When Y$_6$WO$_{12}$(01$\bar{1}$2) [R$\bar{3}$] on top of Si(110) [Fd$\bar{3}$m], lattice match 2 is calculated with r2SCAN+rVV10 with HSE06 band edges, the valence offset (film less substrate) is -2.45 eV and the conduction offset (film less substrate) is 0.850 eV.

We ran r2SCAN+rVV10 on the Ti(0001)/monolayer Bi$_2$Se$_3$ contact (remark: the sheet didn't stay whole) and found that its unrelaxed work of separation is 5.36 J/m², its spacing is 1.84 Å, its work function of the contact is 4.46 eV and its change of vacuum level on adding the sheet is 0.455 eV.

We ran r2SCAN+rVV10 on Mo$_2$N(101) [I4$_1$/amd]/CuAlO$_2$(11$\bar{2}$0) [P6$_3$/mmc] (remark: this method failed a lab check: work of separation) and found that its work of separation is 2.44 J/m².

When Sr$_2$Si(100) [Pnma] on top of 4H SiC(10$\bar{1}$0) is calculated with r2SCAN+rVV10 with HSE06 band edges, the valence offset (film less substrate) is 1.24 eV and the conduction offset (film less substrate) is -1.11 eV.